compound & space group & system & method & remark & result \\
\hline
Al/Ir-terminated IrAl(110) with one Ir atom 0.3 Å below the surface replaced by Si & - & - & rev-vdW-DF2 & this method missed its lab check on pure metals & substitution energy (Si taken from solid Si, Ir returned to solid Ir) 0.80 eV; segregation energy (from the like site 4.4 Å deep, negative if this site is favored) -2.16 eV \\
gaseous GaCl3(SMe2) & - & name: trichloro(dimethyl sulfide)gallium & ωB97M-V without VV10//ωB97X-D3(BJ) & - & dipole moment 6.34 D \\
gas-phase reaction As(iPr)3 → As(iPr)2 + iPr & - & - & a collision-limit estimate on r2SCAN-D4//PBE0-D3(BJ) & not checked against measurements & log10 of an upper bound on the high-pressure rate constant in s⁻¹ (200 °C) -2.8; log10 of an upper bound on the high-pressure rate constant in s⁻¹ (300 °C) 1.2; log10 of an upper bound on the high-pressure rate constant in s⁻¹ (400 °C) 4.1 \\
amorphous Si3N4 with 4.3 F and 4.3 NH per nm² & - & etch step (*N)SiF3 + H2O(g) → *NH + SiF3(OH)(g) (H2O breaking the last Si-N back bond; once the site has reacted with 2 HF), at the Si that starts bonded to F at 1.57, F at 1.57, F at 1.58 and N at 1.68 Å, whose 1.68 Å bond breaks, 1.16 nm² cell & r2SCAN+rVV10 & this method missed its lab check on barriers; a higher saddle may lie on the way; its edge-sharing tetrahedra may be unusually reactive; one patch of a glass that a learned potential made; one site of one small amorphous model; the reference surface relaxed to a lower form; the surface is metastable, as it has a lower form & activation barrier (from the adsorbed state) 1.33 eV; transition-state energy (relative to the separated reactants) 0.63 eV; reverse barrier (from the adsorbed products) 1.15 eV \\
zinc-blende GaP & #216 & Sb substituting for Ga (SbGa), [defect] = 1×10²⁰ cm⁻³, q = +2, ignoring scattering from mobile carriers & PBEsol (partly with r2SCAN force constants) + T-matrix and Boltzmann transport & the same calculation in r2SCAN missed its lab check on dopants that give free carriers & lattice thermal conductivity at 300 K (with only the defect's mass change) 53.5 W/(m K) \\
non-crystalline Ga-Zn oxide of metal composition Ga:Zn = 1:5 & - & O atom (bonded to 2 Ga and 1 Zn; 2.87 Å from the defect) at interstitial H (charge -1; as H on metal; nearest metals Zn at 1.6 Å, Zn at 1.8 Å, Zn at 1.9 Å, Zn at 3.3 Å and Zn at 3.4 Å) & HSE06 on r2SCAN geometries & such values missed their lab check; a learned potential made the glass; usually not the lowest form at this charge; the sign means little, as η is near 1 & quadrupole coupling C_Q of ¹⁷O -4.62 MHz \\
SiH2I2 adsorbed on fluorinated β-Ga2O3(010), with 2.9 terminal F and 8.7 bridging F per nm² & - & coverage 0.73 per nm², reacted: split into SiH2FI (with F from the surface, on Ga) and I (on Ga), 1 I-Si bond opened & HSE06-D3//r2SCAN+rVV10 & not checked against measurements; the surface is metastable, as it has a lower form; other products may be lower & reactive adsorption energy from the gas (negative if exothermic) -2.13 eV \\
the gas-phase dissociative electron attachment e⁻ + SnClI2 → SnClI⁻ + I & - & - & PBE0-D3(BJ)//ωB97X-D3(BJ) & not checked against measurements & thermochemical threshold energy at 0 K -0.74 eV \\
amorphous oxide with a metal composition of In:Ga:Zn = 5:1:3 & - & O atom (bonded to 1 In, 1 Ga and 2 Zn at 1.90 to 2.35 Å), no defects, quench #1 & r2SCAN with semicore states & such values missed their lab check; a learned potential made the glass & quadrupole coupling C_Q of ¹⁷O -1.98 MHz \\
B-Ta$_{2}$O$_{5}$ & - & Mn substituting for Ta (MnTa), Δμ$_{i}$ = 0 for all elements, relative to the elemental phases & rev-vdW-DF2 with HSE06 band edges & not checked against measurements & formation energy with Fermi level in mid gap 5.19 eV; most stable charge with Fermi level in mid gap -1 e \\
MgO & Fm-3m & Ga on Mg's site & hybrid DFT (HSE06) & - & distance from the Ga atom to its nearest neighbour, O (charge +1) 2.02 Å; displacement of the Ga atom from the lattice site (charge +1) 0.00 Å; distance from the Ga atom to its nearest neighbour, O (charge -1) 2.30 Å; displacement of the Ga atom from the lattice site (charge -1) 0.00 Å \\
the aqueous equilibrium [Zr(OH)4(H2O)2] + H2NSO3⁻ + H⁺ ⇌ [Zr(H2NSO3)(OH)3(H2O)3] & - & ligand, in any protonation state: sulfamate & ωB97M-V/SMD//B3LYP-D4 with 12 explicit outer waters plus a DLPNO-CCSD(T) correction found without them & not checked against measurements, and ωB97M-V/SMD's mean absolute error on binding constants is 1.8 log units & log10 of the equilibrium constant at 25 °C 6.7 \\
oxygen impurity at the CSL Σ3 (112)[1-10] symmetric tilt boundary in face-centred cubic iridium & - & 0.72 nm² per solute atom & RPBE & the same calculation in r2SCAN missed its lab check & segregation energy from a substitutional site in bulk Ir (negative if bound) (most stable site) -0.58 eV \\
non-polar orthorhombic (Pbcn) HfO2 with Gd on 3.12% of the cation sites and Ta on 3.12% of the cation sites & - & stress-free, one quasi-random Hf30GdTaO64 cell & DFT (LDA) & not checked against measurements & energy relative to the polar Pca21 phase 118.7 meV per formula unit \\
two-atom system of uncharged Mg and Cu in free space & - & for the lowest-energy unrestricted determinant found & scalar-relativistic r2SCAN & - & net number of unpaired spins (0.45 Å apart) 1; net number of unpaired spins (0.5 Å apart) 3; net number of unpaired spins (0.6 Å apart) 3; net number of unpaired spins (0.7 Å apart) 3; net number of unpaired spins (0.8 Å apart) 3; net number of unpaired spins (1.1 Å apart) 1 \\
wurtzite CoO(0001) with 5.7 bridging OH per nm² (a model of cobalt's native oxide) & - & reaction [C6H6N]* + Hf(NMe2)4 → NMe2* + [C6H6N]Hf(NMe2)3 (Hf(NMe2)4 = tetrakis(dimethylamido)hafnium) at a full inhibitor layer of aniline (bound by aniline + OH* → C6H6N* + H2O; 3.6 per nm²), less one molecule per cell,, 1.40 nm² cell & HSE06-D3(BJ)//r2SCAN+rVV10 & not checked against measurements & reaction energy (from the separated reactants to the separated products) 0.23 eV \\
an isolated pair of neutral Rb and Ru atoms & - & lowest electronic state found, spin-unrestricted & scalar-relativistic r2SCAN & - & expectation value of S² (0.3 Å apart) 0.75; expectation value of S² (0.35 Å apart) 1.75; expectation value of S² (0.4 Å apart) 0.75; expectation value of S² (0.45 Å apart) 0.75; expectation value of S² (0.5 Å apart) 0.75; expectation value of S² (0.6 Å apart) 0.75 \\
NH$_{2}$ on O-terminated TiN(111), with a full O layer occupying the next N layer's sites & - & intact molecule, surface coverage 1.08 nm^-2 & r2SCAN+rVV10 & not checked against measurements; an idealized termination; a bond of the surface opens & adsorption energy (negative if bound) -2.83 eV \\
the Σ67 (972)[-111] symmetric tilt grain boundary in fcc Al & - & - & DFT (r2SCAN) & this method missed its lab check & grain boundary energy 0.627 J/m²; excess volume per area 0.42 Å \\
Si(001)-(2×1):H surface with SB steps of the rebonded type, bare only at the reaction site & - & reaction H2O(g) → OH* + H* (dissociative adsorption) at the two atoms of the upper terrace's last dimer (bare Si and bare Si), 4.73 nm² surface cell & transition-state theory on HSE06-D3(BJ)//r2SCAN+rVV10 with a CCSD(T) cluster correction & r2SCAN+rVV10 missed its lab check on barriers & log10 of the rate constant of crossing the barrier in s⁻¹ (from the adsorbed state, 800 °C) 11.7; log10 of the rate constant of crossing the barrier in s⁻¹ (from the adsorbed state, 1000 °C) 11.9 \\
rhombohedral AlLaO$_{3}$ & #167 & interstitial H atom ($\mathrm{H_{i}}$) & DD-RSH-CAM & this charge state isn't settled & distance from the H atom to its nearest neighbour, O (charge +1) 0.96 Å; distance from the H atom to its nearest neighbour, La (charge -1) 1.96 Å \\
O adatom on Ru(0001) with 1 ML of fcc-site H & - & coverage 0.99 per nm², reacted: OH (with H from the surface, on Ru) & r2SCAN+rVV10 & not checked against measurements; other products may be lower & reactive adsorption energy from the gas (negative if exothermic) -4.90 eV \\
thermal ALD cycle TaI$_{5}$ → purge → Al(CH$_{3}$)$_{2}$Cl → purge → H$_{2}$ → purge for Al$_{3}$Ta on the Al-terminated (110) surface of Al$_{3}$Ta & - & doses: 10 Pa for 2 s then 100 Pa for 10 s then 100 Pa for 10 s, with 5 s purges & a mean-field microkinetic model on rev-vdW-DF2 (worse than guessing on published processes) & this model missed its lab check; growth from the precursor alone may be false; saturation is unsure, as dense layers rebuild the surface; by-products leave only because the model's crowding weakens their binding; self-limited growth, off the film's composition, with solid C favoured & net Al growth per cycle (300 °C) 0.13 atoms/nm²; net Ta growth per cycle (300 °C) 0.25 atoms/nm² \\
tantalum phosphide TaP & #109 & substrate-free layer, 1.16 nm thick, parallel to the (100) plane, 7 ML, T = 300 K, I ∥ [010] & PBEsol on rescaled r2SCAN geometries & not checked against measurements & ballistic conductance per width 4.07 G₀/nm; ballistic conductance per cross-sectional area 0.273 ×10¹⁵ S/m²; ratio to the bulk's ballistic conductance per area 5.35; ratio to the bulk's conductivity (at the same constant relaxation time) 2.88; share of the ballistic conductance in the majority spin channel 51 % \\